Calculated properties

- rutile SnO2 (space group P42/mnm), (100) surface, 4.8 Å film: PBE+D3(BJ) surface energy per unit area 1.37 J m⁻²
- NbVO5 (space group Cm), (010) surface, 3.7 Å film: DFT (r2SCAN) surface energy per unit area 0.58 J m⁻²
- Fe2SbAsS2 (space group Pc), (010) surface, 17.4 Å film: DFT (LDA) (remark: doubtful: it includes the strain energy of another functional's geometry) surface energy per unit area 1.37 J m⁻²
- Ti2Pd3 (space group Cmcm), (001) surface, 6.9 Å film: DFT (r2SCAN) (remark: doubtful: it includes the strain energy of another functional's geometry) surface energy per unit area 1.67 J m⁻²
- In3PAs2 (space group Imm2), (010) surface, 19.0 Å film: WC (remark: doubtful: it includes the strain energy of another functional's geometry) surface energy per unit area 0.51 J m⁻²
- WMo (space group Cmmm), (010) surface, 9.0 Å film: DFT-PBE surface energy per unit area 3.04 J m⁻²
- TiAu2 (space group I4/mmm), (100) surface, 6.8 Å film: DFT-PBEsol surface energy per unit area 2.03 J m⁻²
- rock-salt TiN (space group Fm-3m), (110) surface, 7.4 Å film: WC (remark: doubtful: it includes the strain energy of another functional's geometry) surface energy per unit area 3.02 J m⁻²